First-principles data

Formula & Symmetry & Case & Theory & Remark & Result \\
\hline
orthorhombic CdCu$_2$SiTe$_2$Se$_2$ & Fmm2 & free carriers (electrons) & r²SCAN with spin–orbit coupling & The undoped crystal's own electrons and holes change the coefficient by 10 μV/K or more up to 10¹⁹ per cm³ at 900 K, and the second set's often at heavier doping and lower temperature too. Those values hang on the gap, and on giving electrons and holes the same relaxation time. r2SCAN usually makes a gap too narrow. HSE06 gives these bands a gap of 1.08 eV & S at carrier concentration 1e+18 cm⁻³ and T = 300 K -302 μV K⁻¹; S at carrier concentration 1e+19 cm⁻³ and T = 300 K -144 μV K⁻¹; S at carrier concentration 1e+20 cm⁻³ and T = 300 K -47 μV K⁻¹ \\
orthorhombic Ga$_2$BaB$_2$O$_7$ & Cmcm & hole carriers & r²SCAN with spin–orbit coupling & - & S at carrier concentration 1e+18 cm⁻³ and T = 300 K 744 μV K⁻¹; S at carrier concentration 1e+19 cm⁻³ and T = 300 K 545 μV K⁻¹; S at carrier concentration 1e+20 cm⁻³ and T = 300 K 347 μV K⁻¹; S at carrier concentration 1e+21 cm⁻³ and T = 300 K 150 μV K⁻¹ \\